DFT results

- MoPdS6Ti (space group Cm): PBE+D3(BJ) unit cell dimension a 11.36 Å, cell parameter along the b axis 3.147 Å, cell parameter along the c axis 9.618 Å, crystallographic density Dx 4.668 g/cm³, average nearest-neighbour interatomic distance 2.381 Å, β (conventional cell) 113.7 °